DFT results

With rVV10, we obtain for Sb replacing Sn (Sb_Sn) (site 1 of 2) in ordered SnW0.5Mo0.5S4 (#25) (on 1 of 4 sublattice sites) a N(E) within ~0.4 eV of E_F of 0.347 states/eV per atom.
With rev-vdW-DF2, we obtain for a neutral Mo monovacancy (V_Mo) in MoTaSe4 (#187) (supercell of 24 atoms) a N(E) within ~0.4 eV of E_F of 0.701 states/eV per atom.
With GGA-PBEsol, we obtain for Zn replacing Al (Zn_Al) in 2H AlCu3 martensite (25% Zn doping) a N(E) within ~0.4 eV of E_F of 0.315 states/eV per atom.
Calculations on Bi3La5 (#193) with GGA-PBEsol yield a N(E) within ~0.4 eV of E_F of 0.933 states/eV per atom.
Calculations on Ru replacing Fe (Ru_Fe) in FeCo2Si (#225) (on 1 of 8 sublattice sites) with r2SCAN meta-GGA (remark: doubtful) yield a N(E) within ~0.4 eV of E_F of 0.314 states/eV per atom and a degree of spin polarisation around E_F of -7.46 %.
Calculations on In substituting for Ir (site 2 of 2) in RhIr3O8 (Cmmm) (1 in 6) with GGA-PBEsol yield a N(E) within ~0.4 eV of E_F of 0.489 states/eV per atom.
Calculations on WMo3Pt2Ag2 (Pm) with GGA-PBEsol yield a N(E) within ~0.4 eV of E_F of 0.815 states/eV per atom.
Calculations on Ta replacing Ti (Ta_Ti) in ordered Hf0.5Ti0.5Si (#26) (12.5% Ta doping) with DFT-LDA (remark: doubtful: the average over energy may be far from the value at the Fermi level itself, and can even change the other way) yield a N(E) within ~0.4 eV of E_F of 0.367 states/eV per atom.
Calculations on Cu substituting for Au in Au (Fm-3m) (1 in 27) with DFT-LDA (remark: doubtful) yield a N(E) within ~0.4 eV of E_F of 0.336 states/eV per atom.
Calculations on Mo3TiC3N (#156) with AM05 yield a N(E) within ~0.4 eV of E_F of 0.506 states/eV per atom.
With GGA-PBE, we obtain for Zr substituting for Hf (site 2 of 2) in Hf3Ti3O (Cm) (16.7% Zr) a N(E) within ~0.4 eV of E_F of 0.883 states/eV per atom.
Calculations on Mo replacing Zr (Mo_Zr) (site 2 of 2) in ordered Hf0.25Zr0.5Ti0.25N (#10) (on 1 of 8 sublattice sites) with r2SCAN meta-GGA yield a N(E) within ~0.4 eV of E_F of 0.345 states/eV per atom.
With DFT-LDA, we obtain for Si5C3Ge2 (#160) a N(E) within ~0.4 eV of E_F of 0.188 states/eV per atom.
Calculations on Bi replacing Sn (Bi_Sn) (next to 2 Au and 4 Cu) in Sn4Cu3Au (#10) (on 1 of 16 sublattice sites) with vdW-DF yield a N(E) within ~0.4 eV of E_F of 0.364 states/eV per atom.
With r2SCAN meta-GGA, we obtain for Si replacing Sb (Si_Sb) in BiNb6Sb (#200) (on 1 of 4 sublattice sites) a N(E) within ~0.4 eV of E_F of 0.711 states/eV per atom.
Calculations on Ag replacing Pt (Ag_Pt) in NiPtGeSi (#31) (on 1 of 8 sublattice sites) with r2SCAN meta-GGA yield a N(E) within ~0.4 eV of E_F of 0.290 states/eV per atom.
Calculations on body-centered cubic Ta with GGA-PBE yield a N(E) within ~0.4 eV of E_F of 1.261 states/eV per atom.
With PBE+D3(BJ), we obtain for Sc replacing Ti (Sc_Ti) in SnTiSSe3 (#6) (25% Sc doping) (remark: doubtful) a N(E) within ~0.4 eV of E_F of 0.339 states/eV per atom.
Calculations on neutral O in an interstitial position (O_i) in ordered Hf0.5Zr0.5MoSi (#26) (supercell of 24 atoms) with vdW-DF-cx yield a N(E) within ~0.4 eV of E_F of 0.459 states/eV per atom.
Calculations on TcO2 (#14) with revPBE yield a N(E) within ~0.4 eV of E_F of 0.539 states/eV per atom.
With PBE+D4, we obtain for a neutral Ag-on-Se antisite in AgSe (F-43m) (32-atom cell) a N(E) within ~0.4 eV of E_F of 0.726 states/eV per atom.
With GGA-PBEsol, we obtain for neutral C on the N site (C_N) (site 3 of 3) in Ta3CN2 (#25) (supercell of 24 atoms) a N(E) within ~0.4 eV of E_F of 0.274 states/eV per atom.
Calculations on neutral S on the Ga site (S_Ga) (site 1 of 2) in Ga3SbS4 (#139) (supercell of 32 atoms) with GGA-PBE yield a N(E) within ~0.4 eV of E_F of 0.360 states/eV per atom.
Calculations on CoMo3B3 (#63) with GGA-PBE yield a N(E) within ~0.4 eV of E_F of 0.470 states/eV per atom.